monoclinic TaSe3 (tantalum triselenide) [P21/m, #11], (10-2) surface by r2SCAN+rVV10 → γ_surf 0.28 J m-2
cubic Sr2GaNbO6(110) [Fm-3m, #225] by DFT (r2SCAN) → γ_surf 1.41 J m-2
trigonal Mg2CdCl6(0001) [P-31m, #162] by r2SCAN+rVV10 → γ_surf 0.10 J m-2
MgHgCd2Se4 [I-42m], (102) surface by r2SCAN+rVV10 → γ_surf 0.47 J m-2
Ti2AlN MAX phase(10-10) by DFT (r2SCAN) → γ_surf 1.87 J m-2
trigonal ordered Na0.5Li0.5Te3(11-20) [P3m1, #156] by r2SCAN+rVV10 (remark: perhaps lowered by a distortion) → γ_surf 0.39 J m-2
orthorhombic CaLa3Rh4O14(100) [Pmma, #51] by DFT (r2SCAN) → γ_surf 1.23 J m-2
tetragonal ScAgCd(112) [I4mm, #107] by r2SCAN+rVV10 → γ_surf 1.40 J m-2
Ta10Ga5GeC2 [Pmma], (010) surface by DFT (r2SCAN) → γ_surf 2.39 J m-2
TlGeTe2 [P21/c], (120) surface by r2SCAN+rVV10 → γ_surf 0.28 J m-2
triclinic Li8Al16Nb5V3N32(10-2) [P1, #1] by DFT (r2SCAN) (remark: may be polar) → γ_surf 1.87 J m-2
trigonal LuCuZnAs2(0001) [P3m1, #156] by DFT (r2SCAN) (remark: may be polar) → γ_surf 0.65 J m-2
monoclinic AlBO3 (aluminum orthoborate) [P21/c, #14], (100) surface by DFT (r2SCAN) → γ_surf 1.01 J m-2
orthorhombic Mg4SiAs(310) [Cmmm, #65] by DFT (r2SCAN) (remark: perhaps lowered by a distortion) → γ_surf 0.41 J m-2
BeInAlSiAs4 [I-4], (001) surface by r2SCAN+rVV10 (remark: may be polar) → γ_surf 1.26 J m-2
rhombohedral LiLuZn2Te4(01-18) [R3m, #160] by r2SCAN+rVV10 (remark: may be polar) → γ_surf 0.56 J m-2
tetragonal InPb2Bi(111) [P4/mmm, #123] by r2SCAN+rVV10 → γ_surf 0.43 J m-2
orthorhombic NaAlAs4(001) [Pnma, #62] by r2SCAN+rVV10 (remark: may be polar) → γ_surf 0.72 J m-2
hexagonal LiCu2Sn(11-20) [P63/mmc, #194] by DFT (r2SCAN) → γ_surf 0.93 J m-2
rhombohedral Sc2HfB4N(0001) [R-3m, #166] by DFT (r2SCAN) → γ_surf 3.34 J m-2
Dy2LuPbB [P4/mmm], (110) surface by DFT (r2SCAN) → γ_surf 1.31 J m-2
hexagonal NaPt2S3(10-13) [P63mc, #186] by r2SCAN+rVV10 (remark: may be polar) → γ_surf 0.83 J m-2
cubic Mg2Hf3O8(110) [P4332, #212] by DFT (r2SCAN) → γ_surf 1.36 J m-2
AlGeP [P3m1], (01-13) surface by DFT (r2SCAN) (remark: may be polar) → γ_surf 1.13 J m-2